Calculated properties

[r2SCAN+rVV10] clean NiSi(010) surface (indexed in Pnma with b as the shortest axis), surface Si atom (bonded to 4 Ni and Si, and to O of the adsorbate; level with the adsorbate-free surface's top heavy atom) beside reacted MoOCl4 (split into Cl3MoO (on Ni and Si) and Cl (on Si)), at a coverage of 0.89/nm² (remark: the thin slab distorts; the surface is metastable, as it has a lower form; other products may be lower): smallest bonded Si–Ni distance = 2.30 Å, Si-Ni bond length (max) = 2.43 Å, internuclear distance of the silicon-silicon bond = 2.44 Å, silicon–oxygen bond distance to the adsorbate = 1.67 Å